Computed values

Within PBEsol, CHfSiO6 [P1, triclinic] is found to have a cell volume per atom of 11.8 Å³/atom. PbHfZn2O6 [R3, rhombohedral] was studied in SevenNet-0 (machine-learned potential), where its formation energy equals -1.85 eV per atom. A free-standing 2D crystal of GeSb2Te4 (at the lattice parameters of SnSb2Te4) was studied in HSE06 (remark: doubtful: the step to a band edge, which was taken from another method's bands, may not hold here), where its calculated band gap equals 0.96 eV. Within HSE06, ordered HgS0.25Se0.75 [P3m1, trigonal] (biaxially strained by -1.2% in the (0001) plane) is found to have a calculated band gap of 0.00 eV. ordered AuCl0.5Br0.5 [P3m1, trigonal] was studied in PBE, where its density equals 7.550 g/cm³, its cell length c equals 23.76 Å and its mean bond length between the Au site and its 4 nearest neighbours equals 2.697 Å. Within PET-MAD-S 1.6 (machine-learned potential), TlSe-type In0.5Ga0.5Te [I4/mcm, tetragonal] (remark: doubtful: it includes the strain energy of another functional's geometry) is found to have an energy relative to the P3m1 phase of 89.11 meV/atom. Within GW (G₀W₀@PBE), altaite (PbTe) is found to have a calculated smallest direct gap of 0.947 eV. In the lab, it shows a smallest direct gap of 0.32 eV (rocksalt, 300 K). Within r2SCAN, GaIn7Al4N12 [P3m1, trigonal] is found to have an orientationally averaged effective hole mass (harmonic average) of 0.308 m₀.